First-principles data

compound, symmetry, case, method, result
K₂CdPb (001), Cmcm, "Cd termination above K₂Pb and, on the other side, K₂Pb termination above Cd", DFT-r2SCAN, mean surface energy 0.44 J/m²; mean tensile surface stress averaged over directions 0.1 N/m
LiBr, -, "Br migration by the vacancy mechanism, rock-salt, charge +1", DFT-HSE06, "migration barrier (one hop, over the shortest distance, 3.87 Å) 0.64 eV"